1. Ni4W2Ta3 (R-3m): r2SCAN crystal density 15.16 g/cc, formation energy ΔE_cp relative to the most competing phases 106 meV/atom, cohesive energy of the solid 6.64 eV/atom, electronic density of states at the Fermi level N(E_F) 0.82 per eV per atom
2. Al2ZnGeAs4 (I-4): r²SCAN+rVV10 crystal density 4.54 g/cc, formation energy ΔE_cp relative to the most competing phases 16 meV/atom, cohesive energy of the solid 3.58 eV/atom
3. WB4 (P63/mmc): r2SCAN crystal density 9.13 g/cc, cohesive energy of the solid 6.79 eV/atom, electronic density of states at the Fermi level N(E_F) 0.089 per eV per atom
4. orthorhombic Y2W3O12 (Pbcn): r2SCAN crystal density 4.27 g/cc, formation energy ΔE_cp relative to the most competing phases 17 meV/atom, cohesive energy of the solid 6.74 eV/atom; vs experiment: density 4.4 g/cm³
5. Co3Ti2Zr (P4/mmm): r2SCAN crystal density 7.03 g/cc, formation energy ΔE_cp relative to the most competing phases 24 meV/atom, cohesive energy of the solid 5.21 eV/atom, electronic density of states at the Fermi level N(E_F) 0.53 per eV per atom
6. RuTi2O6 (P42/mnm): r²SCAN+U crystal density 5.12 g/cc, formation energy ΔE_cp relative to the most competing phases 54 meV/atom
7. Hf4La3N8 (R-3m): r2SCAN crystal density 9.30 g/cc, formation energy ΔE_cp relative to the most competing phases 99 meV/atom, cohesive energy of the solid 6.75 eV/atom, electronic density of states at the Fermi level N(E_F) 0.13 per eV per atom
8. Sr3IrAsH5 (P-6): r2SCAN crystal density 5.38 g/cc, formation energy ΔE_cp relative to the most competing phases 108 meV/atom, cohesive energy of the solid 3.44 eV/atom
9. IrO2 (I4/m): r2SCAN crystal density 9.31 g/cc, formation energy ΔE_cp relative to the most competing phases 151 meV/atom, cohesive energy of the solid 5.07 eV/atom; vs experiment: IrO2 (tetragonal, P42/mnm): density 11.66 g/cm³, cohesive energy 4.6736 eV per atom (0 K)
10. BiTa6O30As5 (P2): r²SCAN+rVV10 crystal density 6.85 g/cc, formation energy ΔE_cp relative to the most competing phases 69 meV/atom, cohesive energy of the solid 5.82 eV/atom
11. PdNb2Se6 (Cmc21): rev-vdW-DF2 crystal density 6.28 g/cc, formation energy ΔE_cp relative to the most competing phases 9 meV/atom, electronic density of states at the Fermi level N(E_F) 0.22 per eV per atom
12. marcasite CoN2: r2SCAN crystal density 6.33 g/cc, formation energy ΔE_cp relative to the most competing phases 112 meV/atom, cohesive energy of the solid 4.67 eV/atom, electronic density of states at the Fermi level N(E_F) 0.22 per eV per atom